A complex of an O vacancy and a substitutional Ga impurity at the Mg site in rock-salt MgO (charge 0, spin 1/2, about C4v symmetry, nucleus: Mg with 6 O at 2.03 to 2.12 Å, 4.25 Å from the atom with the most spin, mean of 4 alike) was studied in DFT-HSE06, where its ²⁵Mg quadrupolar coupling constant CQ equals -4.16 MHz, its asymmetry of the EFG tensor equals 0.05, its N↑ − N↓ in the atom's Voronoi cell equals 0.004 electrons, its atomic s spin population ρs (PAW sphere) equals 0.001 electrons and its l = 1 component of the spin population in the atom's PAW sphere equals 0.001 electrons.